Calculated properties

Crystal, Symmetry, Case, Theory, Remark, Result, experimental value
indium gallium zinc oxide, "P2/m, monoclinic", "complex of an indium monovacancy and an oxygen monovacancy, with its cations ordered, on the In site with 6 O neighbours at a mean 2.19 Å and the O site with 3 In + 1 Zn neighbours at a mean 2.12 Å, net spin 2 μB at charge +1 and 1 μB at charge 0", HISS, one charge is never the lowest (negative U); this method missed its lab check, trap level E_t − E_v (+/0) 1.00 eV; donor ionization energy (+/0) 3.04 eV, -
substitutional defect Zn_Sn in an unsupported 1T-SnS2 sheet one monolayer thick, -, -, rev-vdW-DF2, the same atoms are lower as another defect; one charge is never the lowest in HSE06 (negative U); an unsure charge correction; its spin or shape changed in this method; such values missed their lab check, trap level E_t − E_v (2+/+) 0.15 eV; trap depth E_c − E_t (2+/+) 1.33 eV; defect level ε(+2/+1) with respect to the vacuum level -6.79 eV, -
ferroelectric orthorhombic hafnium dioxide, -, "complex of magnesium at the hafnium position and an oxygen monovacancy, in its lowest form at each charge", DFT (r2SCAN), its two charges lie on unlike sites or axes; not checked against measurements, "trap level E_t − E_v (−/2−) 3.83 eV; pressure coefficient of ε(-1/-2) − E_V -8 meV/GPa; pressure dependence of the (-1/-2) level depth below E_C, d(E_C − E_T)/dP 19 meV/GPa", -
zinc-blende SiGe, -, "palladium at the silicon position, an ordered alloy, in its lowest form at each charge", DD-r²SCAN, the same atoms are lower as another defect; the spin is unsure; not checked against measurements, "trap level E_t − E_v (+/0) 0.26 eV; pressure coefficient of ε(+1/0) − E_V -5 meV/GPa; pressure dependence of the (+1/0) level depth below E_C, d(E_C − E_T)/dP -11 meV/GPa", -
In-for-B substitution in a suspended h-BN monolayer, -, -, dielectric-dependent range-separated hybrid r²SCAN, the electrons may not be bound; such values missed their lab check, trap level E_t − E_v (−/2−) 7.54 eV; defect level ε(-1/-2) with respect to the vacuum level -0.31 eV, -
substitutional defect Sn_Se in an unsupported 1T-PtSe2 sheet one monolayer thick, -, -, dielectric-dependent range-separated hybrid r²SCAN, an unsure charge correction; a charge is only barely stable; such values missed their lab check, trap level E_t − E_v (−/2−) 2.38 eV; trap depth E_c − E_t (−/2−) 0.10 eV; defect level ε(-1/-2) with respect to the vacuum level -4.06 eV, -
rock-salt magnesia, -, "sulfur at the oxygen position, net spin 1 μB at charge +1 and 0 μB at charge 0", DD-r²SCAN, -, trap level E_t − E_v (+/0) 1.49 eV; donor ionization energy (+/0) 7.13 eV, -
beta-trisilicon tetranitride, "P6_3/m, hexagonal", "germanium at the nitrogen position, on the N site with 3 Si neighbours at a mean 1.74 Å, net spin 0 μB at charge +3 and 1 μB at charge +2, in a metastable form at charge +2", HISS, it has rearranged away from the named sites; one charge is never the lowest (negative U); this method missed its lab check, trap level E_t − E_v (3+/2+) 1.45 eV; trap depth E_c − E_t (3+/2+) 5.17 eV, -
4H-carborundum, "P6_3mc, hexagonal", "indium at the silicon position, on the hexagonal site of Si, net spin 1 μB at charge 0 and 0 μB at charge -1", DD-r²SCAN, -, acceptor ionization energy (0/−) 0.54 eV; trap depth E_c − E_t (0/−) 2.96 eV, -
corundum (aluminium oxide), -, "complex of hydrogen in an interstitial position and hydrogen in an interstitial position, in its lowest form at each charge", DFT (r2SCAN), not checked against measurements, "trap level E_t − E_v (2+/0) 3.20 eV; pressure coefficient of ε(+2/0) − E_V -11 meV/GPa; pressure dependence of the (+2/0) level depth below E_C, d(E_C − E_T)/dP 61 meV/GPa", -
diamond cubic Si, Fd-3m, "As on Si's site next to As on Si's site, in its lowest form at each charge", DD-r²SCAN, the pair may not be bound, "trap level E_t − E_v (+/0) 0.84 eV; pressure coefficient of ε(+1/0) − E_V -4 meV/GPa; pressure dependence of the (+1/0) level depth below E_C, d(E_C − E_T)/dP -13 meV/GPa", -
cubic diamond (carbon), -, nitrogen in an interstitial position, hybrid DFT (HSE06), a lower state may be missing; the host's gap may be too narrow; this method missed its lab check, trap level E_t − E_v (+/0) 0.71 eV; donor ionization energy (+/0) 4.59 eV; acceptor ionization energy (0/−) 3.95 eV; trap depth E_c − E_t (0/−) 1.35 eV, -
"F on the S sublattice in 2D Janus WSSe (2H, free-standing monolayer)", -, -, hybrid DFT (HSE06), such values missed their lab check, trap level E_t − E_v (+/0) 1.10 eV; donor ionization energy (+/0) 1.14 eV; defect level ε(+1/0) with respect to the vacuum level -4.72 eV, -
single Re-for-Mo substitution in a freestanding 2H-MoS2 monolayer strained in plane to ε_xx = ε_yy = −2%, -, -, hybrid DFT (HSE06), such values missed their lab check, trap level E_t − E_v (+/0) 1.66 eV; donor ionization energy (+/0) 0.84 eV; defect level ε(+1/0) with respect to the vacuum level -4.62 eV, -
wurtzite gallium(III) nitride, "P6_3mc, hexagonal", "complex of germanium at the gallium position and a nitrogen monovacancy, in its lowest form at each charge", hybrid DFT (HSE06), the pair may not be bound; its two charges lie on unlike sites or axes; not checked against measurements, "trap level E_t − E_v (2+/+) 2.20 eV; pressure coefficient of ε(+2/+1) − E_V -13 meV/GPa; pressure dependence of the (+2/+1) level depth below E_C, d(E_C − E_T)/dP 51 meV/GPa", -
hafnium zirconate, "P-1, triclinic", "titanium in an interstitial position, an ordered alloy", G₀W₀@r²SCAN + r²SCAN relaxation energies, a lower state may be missing; less sure for a partly filled d or f shell; an unsure finite-size correction; the host's gap may be too narrow; not converged with the cell's size; not checked against measurements, trap level E_t − E_v (4+/3+) 2.51 eV, -
cubic boron monoarsenide, -, aluminum in an interstitial position, r²SCAN with HSE06 band edges, a lower state may be missing, trap level E_t − E_v (2+/+) 0.95 eV; trap depth E_c − E_t (2+/+) 0.88 eV, -
Mg-for-W substitution in a freestanding 2H-phase WS2 monolayer, -, -, dielectric-dependent range-separated hybrid r²SCAN, such values missed their lab check, trap level E_t − E_v (+/0) 0.47 eV; donor ionization energy (+/0) 2.46 eV; defect level ε(+1/0) with respect to the vacuum level -5.96 eV; acceptor ionization energy (0/−) 1.46 eV; trap depth E_c − E_t (0/−) 1.46 eV; defect level ε(0/-1) with respect to the vacuum level -4.97 eV, -
N_O in amorphous In-Zn oxide (In:Zn = 2:1), -, "at an O site originally bonded to Zn at 2.07 Å, Zn at 2.10 Å, In at 2.17 Å, In at 2.32 Å", DFT (r2SCAN), "a learned potential made the glass; not checked against measurements, and a related check on crystals missed; one site in one model; in a larger cell the conduction band may take its electrons", trap level E_t − E_v (+/−) 0.59 eV, -
interstitial O in amorphous In-Ga-Zn oxide (In:Ga:Zn = 1:4:1), -, "at a site where it rests at charge 0 as a peroxide ion, with O bonded to Zn at 1.96 Å, Ga at 2.08 Å, and O bonded to Ga at 1.88 Å, Zn at 2.08 Å", DFT (r2SCAN), "a learned potential made the glass; not checked against measurements, and a related check on crystals missed; one site in one model", trap level E_t − E_v (0/2−) 1.25 eV, -
germanium-I, -, "substitutional mercury dopant, net spin 1 μB at charge -1 and 0 μB at charge -2", DFT (r2SCAN), depends on the cell's size; this method missed its lab check, trap level E_t − E_v (−/2−) 0.26 eV; trap depth E_c − E_t (−/2−) 0.19 eV, "Ge (Fd-3m): defect level above the valence band = 0.087 eV (for Hg, double acceptor, first level), defect level above the valence band = 0.23 eV (for Hg, double acceptor, second level)"
monoclinic zirconium oxide, "P2_1/c, monoclinic", "silicon at the oxygen position, on the 4e site with 3 Zr + 1 O neighbours at a mean 2.21 Å", G₀W₀@r²SCAN + r²SCAN relaxation energies, an unsure finite-size correction; the host's gap may be too narrow; not converged with the cell's size; not checked against measurements, trap level E_t − E_v (6+/4+) 2.85 eV; trap level E_t − E_v (4+/2+) 3.43 eV, -
beta-gallia, -, "iron at the gallium position, on the 4i site with 6 O neighbours at a mean 2.00 Å", DD-RSH-CAM, less sure for a partly filled d or f shell; the carriers may be the host's own; a charge may not be stable; the host's gap may be too wide; this method missed its lab check, trap level E_t − E_v (3+/2+) 1.29 eV; trap depth E_c − E_t (3+/2+) 4.46 eV, -
Pd-for-Mo substitution in a freestanding 2H-phase MoTe2 monolayer, -, -, rev-vdW-DF2, such values missed their lab check, trap level E_t − E_v (2+/+) -0.38 eV; trap depth E_c − E_t (2+/+) 1.49 eV; defect level ε(+2/+1) with respect to the vacuum level -5.46 eV; trap level E_t − E_v (−/2−) 1.57 eV; trap depth E_c − E_t (−/2−) -0.46 eV; defect level ε(-1/-2) with respect to the vacuum level -3.51 eV, -